DFT results

[LAK on r²SCAN geometries] amorphous gallium zinc oxide with an atomic Ga:Zn ratio of 1:2, O atom (bonded to 4 Zn; 3.64 Å from the defect) at interstitial H (charge -1; as a hydroxyl; nearest metals Zn at 2.4 Å, Zn at 2.6 Å, Zn at 2.6 Å, Zn at 2.6 Å and Zn at 2.7 Å) (remark: such values missed their lab check; a learned potential made the glass; metals trap two of the electrons, and in HSE06 such forms are almost never as stable as charge +1; includes a lasting rearrangement of the glass): ¹⁷O quadrupole coupling constant (C_Q) = 1.73 MHz
[r²SCAN] non-crystalline In–Ga–Zn oxide with [In]:[Ga]:[Zn] = 2:1:2, O atom (bonded to 3 In and 1 Ga; to 4 In without the defect; 3.46 Å from the defect) at an O vacancy holding two H (charge 0; as two H on metals; the missing O was bonded to 1 In, 1 Ga and 1 Zn; nearest metals Ga at 1.7 Å, Zn at 2.1 Å, In at 2.2 Å, Zn at 3.4 Å and Ga at 3.5 Å) (remark: such values missed their lab check; a learned potential made the glass): ¹⁷O quadrupole coupling constant (C_Q) = 3.04 MHz, EFG asymmetry parameter η = 0.76